{"compound": "trigonal NiAlSi2", "space_group": "P3m1", "method": "r²SCAN+rVV10", "theoretical density [g/cc]": 3.85, "ΔE vs. competing phases [meV/atom]": 25, "E_coh [eV atom⁻¹]": 4.94, "density of states at the Fermi level [per eV per atom]": 0.26}
{"compound": "orthorhombic ZrZnAl", "space_group": "Imma", "method": "r2SCAN", "theoretical density [g/cc]": 5.97, "ΔE vs. competing phases [meV/atom]": -5, "E_coh [eV atom⁻¹]": 4.10, "density of states at the Fermi level [per eV per atom]": 0.48}
{"compound": "cubic perovskite BaNbO3", "method": "PBEsol", "theoretical density [g/cc]": 6.84, "density of states at the Fermi level [per eV per atom]": 0.24}
{"compound": "rhombohedral Tl2TeCl6", "space_group": "R-3", "method": "r²SCAN+rVV10", "theoretical density [g/cc]": 4.95, "ΔE vs. competing phases [meV/atom]": -46, "E_coh [eV atom⁻¹]": 2.71}